PBEsol+SOC predicts that TaMo (Fd-3m) (with the lattice vectors of WMo) has a computed band gap of 0.00 eV.

HSE06 gives CsMg2Hg2As3 (Pmmm) a computed band gap of 0.65 eV.

PBEsol predicts that ScCoZn (Imma) ((100) biaxial strain, ε = -1%) has a computed band gap of 0.00 eV.

TASK gives Ba3In2Se6 (I4/mmm) a computed band gap of 0.00 eV.

SCAN+rVV10 predicts that Na2PbI4 (Imma) (Imma site ordering, fraction of unlike pairs = 46%) has a computed band gap of 2.68 eV.

LDA predicts that CaFeSb2O6 (R3) (remark: doubtful: so small a gap may close between the k-points) has a computed band gap of 0.06 eV.

r2SCAN predicts that Sr2LaMn2O7 (I4mm) (AFM, alternating (110) planes) has a computed band gap of 0.00 eV.

r2SCANh gives LiLu2FeO6 (R-3) (up-up-down spin configuration) a computed band gap of 2.21 eV.

PBEsol gives Ca2RuO4 (Cmce) (at 8 GPa) a computed band gap of 0.00 eV.

HSEsol gives ScIn4 (P2_1/m) (with the lattice vectors of YIn4) a computed band gap of 0.00 eV.

HSE06 predicts that RbCuF6 (R-3m) has a computed band gap of 2.54 eV.

r2SCAN gives Ba7Y3C2 (Cmmm) a computed band gap of 0.00 eV.

LDA predicts that Ta6W5Ru (Immm) has a computed band gap of 0.00 eV.

HSE06 predicts that Sr4TeSe3 (I4/mmm) has a computed band gap of 2.87 eV.

HSE06 gives RbScS2 (P63/mmc) (on the lattice of CsScS2) a computed band gap of 2.84 eV.

HSE06 gives H6VO3F3 (R3m) (at 6 GPa) (remark: doubtful) a computed band gap of 3.44 eV.